Calculated properties

crystal	space group	system	experimental value	method	remark	result
Mg8SeTe7	Fmm2, no. 42	-1.5% biaxial strain in the (100) plane	-	r2SCAN	-	effective mass of electrons 0.25 m0
Co3Ga2Al	I4/mmm, no. 139	I4/mmm order with 67% unlike pairs	-	r2SCAN	-	E_form -0.32 eV per atom
TaVGe	Imma, no. 74	-	-	HSE06	without LO-TO splitting	highest Γ-point phonon frequency 438 cm-1
In6Al2Sb3As5	R3m, no. 160	-	-	SOGGA	-	E_form -0.09 eV per atom
In4Se3	Pnnm	+1.8% shear strain between [010] and [001]	unstrained In4Se3 (Pnnm): band gap 0.65 eV (approximate)	HSE06	-	calculated minimum direct band gap 0.742 eV; ΔE vs. the undeformed cell 0.623 meV atom⁻¹; shearing stress (τ) 0.383 GPa
SrNiO3 (strontium nickelate)	P63mc, no. 186	-1.5% biaxial strain in the (11-20) plane	-	HSE06	-	calculated band gap Eg 3.05 eV
Mn2Al3Ga3	C222	-	-	LDA	doubtful: it includes the strain energy of another functional's geometry	E_form -0.09 eV per atom
Mg2Sc2O5	P63/mmc, no. 194	-	-	SevenNet-l3i5 (machine-learned potential)	-	lowest q = 0 optical phonon frequency ν_opt (minus sign if imaginary) 52.11 cm-1
Sn2ZrSe5Te	P3m1, no. 156	on the lattice of Sn2TiSe5Te	-	OFR2	-	electronic DOS in a window of about ±0.2 eV centered on the Fermi energy 0.161 states/eV per atom
AlB4N5	Imm2, no. 44	-	-	HSE12s	-	calculated band gap Eg 4.84 eV
Zn7Ni	Fm-3m, no. 225	-	-	PBEsol	-	electronic DOS in a window of about ±0.2 eV centered on the Fermi energy 0.255 states/eV per atom
GeF4 (germanium tetrafluoride)	C2/c, no. 15	-	-	B3LYP	-	calculated minimum direct band gap 8.225 eV